Simulation summary

With r²SCAN+U+rVV10 shifted to the HSE06 gap, we obtain for (NH4)2MnCl6 in I4/m a computed onset above band gap of 0.49 eV, an onset of direct absorption at 10 per μm of 2.64 eV, a direct absorption at 589 nm of 0.16 per μm and an efficiency of an ideal solar cell 0.5 μm thick by direct absorption of 13.5 %.
With r²SCAN+rVV10, we obtain for K3Pm3NpS8 in R-3m, no. 166 a formation energy of -2.07 eV per atom.
Calculations on Sc3Ni2Ag in P4/mmm, no. 123 with r2SCAN yield a width of hyperbolic range of 0.00 eV and a mean interband ε2 from 800 to 2500 nm of 18.
Calculations on Ca2Ni4SbAs3 in P-4m2, no. 115 with r2SCAN yield an interband ε2 (3 eV) of 8.7 and an interband ε2 (5 eV) of 7.4.
With r2SCAN, we obtain for B4C in Cm, no. 8 a shear modulus of 212 GPa, a Young's modulus of 495 GPa, a Poisson ratio of 0.17, a density of 2.54 g/cm³, a hydrostatic bulk modulus of 245 GPa and a universal anisotropy index of 0.20. As measured, B4C (boron carbide type, R-3m) has a density of 2.52 g/cm³. As measured, B4C (R-3m) has a Young's modulus of 448 GPa (293 K). As measured, B4C (phase not stated) has a shear modulus of 190 GPa (ceramic, 298 K, dense single-phase) and a Poisson's ratio of 0.17 (ceramic, hot pressed, minor secondary phases, porosity below 0.1%, dynamic). As measured, B4C (rhombohedral, R-3m) has a bulk modulus of 254 GPa (298 K).
With r²SCAN+rVV10, we obtain for La6As5Se in C2/m, no. 12 a mean Bader basin volume (La) of 23.0 Å³, a mean Bader basin volume (As) of 35.6 Å³ and a mean Bader basin volume (Se) of 34.1 Å³.
With r2SCAN, we obtain for Ti2Bi in I4/mmm a field gradient Vzz (Ti) of -1.85 ×10²¹ V/m², a field gradient's asymmetry (Ti) of 0.00, a quadrupole coupling size (Ti) of 11.1 MHz, a highest NQR line (Ti) of 2.37 MHz, a field gradient Vzz (Bi) of 1.33 ×10²¹ V/m² and a field gradient's asymmetry (Bi) of 0.00.
Calculations on SrPd2InGe in P4/nmm, no. 129 with r2SCAN yield an absorption of a small sphere in water (400 to 700 nm) of 36 μm²/μm³ and an absorption of a small sphere in water (700 to 1350 nm) of 4.7 μm²/μm³.
With r2SCAN, we obtain for PrSbO4 in P2_1/c, no. 14 an electrons per atom (filled shells, Pr 5d) of 1.1, a band centre from the valence band top (filled shells, Pr 5d) of -2.16 eV, an electrons per atom (filled shells, Sb 5s) of 0.7, a band centre from the valence band top (filled shells, Sb 5s) of -7.74 eV, an electrons per atom (filled shells, Sb 5p) of 1.1 and a band centre from the valence band top (filled shells, Sb 5p) of -4.28 eV.
Calculations on LaRhAsN in P4/nmm with r2SCAN yield a resistivity times mean free path along worst axis of 43.4 ×10⁻¹⁶ Ω m² and a spin polarisation of current of 16 %.
Calculations on Fe3Pt4Cu2 in C2/m with r2SCAN yield a volume of 13.6 Å³ per atom.
With r²SCAN+U, we obtain for CaNi2O4 in Pbcm an other spins edge below the valence band top of 0.29 eV and an other spins edge above the conduction band bottom of 1.67 eV.